We ran r2SCAN+rVV10//rev-vdW-DF2 on the reaction HI* → H* + I* on Al/Ir-terminated IrAl(110) precovered with 4.9 I per nm² (lateral cell area: 1.02 nm²) (remark: not checked against measurements) and found that its energy change of the surface reaction, each species adsorbed on its own is -0.99 eV. When a Zn atom (bonded to 5 O; 2.71 Å from the defect) at interstitial H (charge +1; as a hydroxyl; nearest metals Zn at 2.3 Å, Zn at 2.4 Å, Ga at 2.6 Å, Zn at 2.7 Å and Zn at 3.1 Å) in non-crystalline Ga-Zn oxide of metal composition Ga:Zn = 1:2 is calculated with HSE06 on r2SCAN geometries (remark: such values missed their lab check; a learned potential made the glass; includes a lasting rearrangement of the glass; the sign means little, as η is near 1), the ⁶⁷Zn quadrupole coupling constant (C_Q) is 8.1 MHz. When the gas-phase dissociative ionization e⁻ + Se(NH2)(NEt2) → Se(NH2)⁺ + NEt2 + 2 e⁻ is calculated with B2GP-PLYP-D3(BJ)//ωB97X-D3(BJ) (remark: not checked against measurements), the thermochemical onset at 0 K is 10.48 eV. When an ordered monolayer of the thiol C18H38S (R-SH → RS* + ½ H2, R = octadecyl) on clean Ru(0001) (coverage 4.54 molecules nm⁻², 2 per surface cell) is calculated with rev-vdW-DF2 (remark: this kind of calculation missed its lab check; such changes were mostly too negative), the coating-induced work function change is -1.95 eV. We ran PBEsol on HSE06 geometries on an O vacancy (charge 0; 1.0 Å into the amorphous Al2O3 from the interface; nearest its centre are Al at 1.4 Å, Al at 1.7 Å and Al at 1.9 Å) in a stack of non-crystalline Al₂O₃ on the (-201) plane of beta-phase Ga₂O₃ (remark: atoms' shifts narrowly missed their lab check; one small model of the interface; the glass has partly ordered) and found that its defect-induced initial-state O 1s core-level shift for one atom 3.4 Å from the defect center is 0.09 eV, its defect-induced initial-state Ga 2p core-level shift for one atom 3.5 Å from the defect center is -0.03 eV, its defect-induced initial-state O 1s core-level shift for one atom 3.5 Å from the defect center is 0.01 eV and its defect-induced initial-state Al 2p core-level shift for one atom 3.7 Å from the defect center is -0.04 eV. When the reaction Si3H8* → SiH3SiHSiH3* + H* on Si-terminated MnP-type RhSi(011) (axes b < a < c) precovered with 4.4 PF3 per nm² (1.58 nm² cell) is calculated with RPBE//rev-vdW-DF2 (remark: it may split as it lands; the reactant is unbound in this method, so this means little), the activation energy (Ea) relative to the adsorbed reactant state is 1.70 eV. When Re on Ti's site in TiC [Fm-3m] is calculated with RPBE on r2SCAN geometries (remark: not checked against measurements), the defect formation energy of dissolved Re, chemical potentials fixed by bulk Re and bulk Ti is 1.78 eV. We ran r2SCAN on a Ga atom (neighbours O at 1.83, 1.83, 1.85 and 1.93 Å; nearest metal Ga at 3.01 Å; 2.48 Å from the defect) at interstitial H (charge +1; as a hydroxyl; nearest metals Ga at 2.4 Å, Ga at 2.5 Å, Zn at 2.8 Å, In at 3.4 Å and Zn at 3.5 Å) in amorphous multicomponent oxide with In, Ga and Zn cations in a mole ratio of 1:3:6 (remark: such values missed their lab check; a learned potential made the glass) and found that its ⁷¹Ga NMR quadrupolar coupling parameter C_Q is 19.1 MHz and its EFG asymmetry parameter η is 0.56. When isolated Mg(ads) at step B (triangular microfacet) of Au(111) is calculated with transition-state theory on r2SCAN+rVV10 (remark: this method missed its lab check on barriers), the hop-over (roll-over) step-descent rate per path at 25 °C is 2.5e+07 s⁻¹, the hop-over (roll-over) step-descent rate per path at 100 °C is 2.7e+08 s⁻¹, the hop-over (roll-over) step-descent rate per path at 250 °C is 4e+09 s⁻¹ and the hop-over (roll-over) step-descent rate per path at 400 °C is 1.8e+10 s⁻¹. We ran r2SCAN+rVV10 on rev-vdW-DF2 geometries on an ordered monolayer of the amine C10H6F17N (R-NH2 → RNH2*, R = 1H,1H,2H,2H-perfluorodecyl) on unmodified NiAl (110) surface (coverage 2.89 molecules nm⁻², 1 per surface cell) (remark: this kind of calculation missed its lab check; such changes were mostly too negative) and found that its coating-induced work function change is -0.95 eV. When a single Au atom adsorbed on a free-standing 2H-WSe₂ monolayer at +4% biaxial strain is calculated with rev-vdW-DF2 (remark: its spin or shape changed in this method; not checked against measurements), the binding energy of the free neutral atom to the sheet (positive if bound) is 0.89 eV. When a vacancy on the gallium sublattice next to silicon at the arsenic position in zinc-blende gallium arsenide [No. 216] (spin state with total moment 0 μB for defect charge 0 and 1 μB for defect charge -1) is calculated with HISS (remark: it has rearranged away from the named sites; the same atoms are lower as another defect; one charge is never the lowest (negative U); one vibration describes it poorly; such values missed their lab check), the effective phonon energy ħΩ in charge state 0, along the 0/-1 configuration coordinate is 22 meV, the Huang–Rhys factor in charge state -1, starting from the geometry of charge state 0 is 43, the effective phonon energy ħΩ in charge state -1, along the 0/-1 configuration coordinate is 20 meV and the FWHM at 0 K of the luminescence from electron capture by a centre of charge 0 is 0.11 eV. We ran r2SCAN on the 10 non-hydroxyl O atoms (those within 4 Å of the defect) at interstitial H (charge -1; as a hydroxyl; nearest metals Ga at 2.4 Å, In at 2.8 Å, In at 3.0 Å, In at 3.2 Å and Ga at 3.2 Å) in amorphous multicomponent oxide with In, Ga and Zn cations in a mole ratio of 3:2:1 (remark: not checked against measurements; a learned potential made the glass; it may ionize in a larger cell; metals trap two of the electrons, and in HSE06 such forms are almost never as stable as charge +1; includes a lasting rearrangement of the glass; without the cell's charged background, about 0.2 eV higher per unit of positive charge) and found that its average defect-induced change in the initial-state O 1s binding energy of the same atoms is -0.10 eV. When Sr-Si co-doped h-BN-like AlN (12.5% Sr, 12.5% Si of cation sites), constrained to be planar (zero external stress, random alloy modelled by one Al₃₆Sr₆Si₆N₄₈ SQS) is calculated with PBEsol (remark: not checked against measurements), the ΔE vs. wurtzite (B4) is 295.2 meV per formula unit. When the gas-phase dissociation Y(OH)(OEt)2 → Y(OH)(OEt) + OEt is calculated with ωB97M-V//ωB97X-D3(BJ) (remark: not checked against measurements; a structure keeps a stray imaginary mode), the energy required to break the bond at T = 0 K is 4.74 eV. When V_O–H complex near the a-La₂O₃/a-SiO₂ interface (a-SiO₂ side of interface 1, d = 0.3 Å) is calculated with r2SCAN (remark: one site in one model; includes a wider rearrangement of the stack; its depth differs with its charge; not checked against measurements), the E_bind of H (isolated-atom reference, positive = stable against loss of the atom), EF at the amorphous La₂O₃ CBM is 2.83 eV. When O-doped GaSb (F-43m, 2.7×10²⁰ cm⁻³, 1.56% of Sb sites substituted) (periodic neutral doping, host r2SCAN-rVV10 lattice, site symmetry 3m, without spin-orbit coupling) is calculated with LAK on r2SCAN geometries (remark: not checked against measurements; another form is close in energy, and other methods may prefer it; one dopant per cell can't show mixed charge states), the host-band free-carrier count per dopant is 0.00. When an O atom (bonded to 4 Zn; 3.36 Å from the defect) at an O vacancy (charge 0; the missing O was bonded to 4 Zn; nearest metals Zn at 1.7 Å, Zn at 1.8 Å, Zn at 1.9 Å, Zn at 2.1 Å and Zn at 3.2 Å) in non-crystalline In-Zn oxide of metal composition In:Zn = 1:5 is calculated with HSE06 on r2SCAN geometries (remark: such values missed their lab check; a learned potential made the glass; it may ionize in a larger cell), the electric quadrupole coupling constant C_Q of the O-17 nucleus is 3.06 MHz. When an ordered monolayer of the phosphonic acid C12H27O3P (R-PO(OH)2 → RPO3H* + H*, R = dodecyl, H* on a surface anion) on clean rutile GeO₂ (110) surface (coverage 4.2 molecules nm⁻², 3 per surface cell) is calculated with rev-vdW-DF2 (remark: sensitive to the slab's thickness; not every molecule is bonded to the surface; a proton has passed between the heads, so the equation gives their average form), the n(gauche) for the tail bonds is 0 per cell, the average number of bonds anchoring the adsorbate to the surface is 1.33 per molecule and the mean bonding distance between oxygen in the molecule and germanium in the surface is 1.94 Å. We ran r2SCAN on scandium segregated at the Mo(110)∥TiN(001) coincidence interface (1 solute per 0.84 nm², 12:10 surface unit cell match, twist angle 26.2°, TiN strain -1.9% and -4.1%) (remark: not checked against measurements; an idealized interface, with no sites tried inside the TiN; the fracture surfaces are metastable) and found that its free-surface segregation energy of a substitutional solute in bulk molybdenum, segregated to the TiN fracture surface (negative if bound) is 1.90 eV. When an individual nickel atom adsorbed on the (0001) surface of titanium under an equibiaxial compressive strain of 1.5% is calculated with RPBE (remark: the same calculation in r2SCAN+rVV10 missed its lab check on metal adatoms), the adsorption energy relative to the free atom (negative = bound) is -4.409 eV. We ran DD-PBE0 on HSE06 geometries on fluorine at the oxygen position next to calcium at the aluminum position in corundum (alumina) (charge +2, spin 1, about C1 symmetry, nucleus: Al with 6 O at 1.80 to 2.15 Å, 2.15 Å from the atom with the most spin) (remark: the isotropic part lacks core polarization) and found that its a_iso(²⁷Al) is -13.7 MHz and its ²⁷Al dipolar hyperfine coupling b (A∥ = a_iso + 2b) is 0.33 MHz. We ran r2SCAN with a full core hole on an O atom (neighbours Ga at 1.89 Å (which has 4 O), Zn at 1.95 Å (4 O), Zn at 2.12 Å (5 O), Zn at 2.17 Å (4 O)) in amorphous multicomponent oxide with In, Ga and Zn cations in a mole ratio of 1:1:4 (non-defective cell, melt-quench realization 5, spectrum broadened by 1 eV, photon energies calibrated using the experimental ZnO peak) (remark: not checked against measurements; a learned potential made the glass) and found that its oxygen K-edge photoabsorption cross section at peak 1 of 2 is 1.16 Mb and its O K-edge XANES peak height (absolute cross section, 2nd of 2 peaks) is 1.17 Mb. We ran rev-vdW-DF2//r2SCAN+rVV10 on the reaction Mn(CH3COO)* + Cl* → Mn vacancy + MnCl(CH3COO)(g) at a top Mn atom (originally bonded to 5 Cl) on MnCl₂ (10-14) (A = 1.58 nm² per surface cell) (remark: not checked against measurements) and found that its energy required for desorption of the etch product is 2.41 eV.